Task: estimate the transition-state theory on ωB97M-V//r2SCAN+rVV10 result for the reaction PH3(g) + Cl* → PH2* + HCl(g) (exchange with a surface group; the two bonds swap partners) at a surface Si atom on chlorine-passivated silicon (110) surface (1.25 nm² simulation cell) (remark: not checked against measurements; includes the strain of a crowded layer).
Answer: lg(r/s⁻¹) per free surface site, gas → TS, 1 Torr, 400 °C -23.3, lg(r/s⁻¹) per free surface site, gas → TS, 1 Torr, 600 °C -17.5, lg(r/s⁻¹) per free surface site, gas → TS, 1 Torr, 800 °C -13.9 and lg(r/s⁻¹) per free surface site, gas → TS, 1 Torr, 1000 °C -11.4